DFT results

PBEsol gives Mo1 N2 Zn1 (space group P63/mmc, No. 194) (remark: doubtful: the gap is so narrow that the bands may be inverted) an effective mass of electrons of 0.50 m₀.

r2SCAN predicts that neutral antisite Ga on the In sublattice (Ga_In) (site 2 of 3) in Al1 Ga4 In3 Sb8 (space group Pm, No. 6) (supercell size: 32 atoms, reference: pure elements) has a ΔEf of -0.01 eV.